formula & system & functional & remark & shortest Ru–Al bond length between adsorbate and surface [Å] & shortest O–Al bond length between adsorbate and surface [Å] & length of the longest Ru-O bond within the adsorbed species [Å] \\
\hline
RuO4 adsorbed on Al-terminated RuAl(100) precovered with 14.9 Al per nm² & 1.07 nm² cell & rev-vdW-DF2 & the surface itself rearranges; an adsorbed state may be short-lived; it may split as it lands; the layer is metastable & 2.28 & 1.79 & 2.24 \\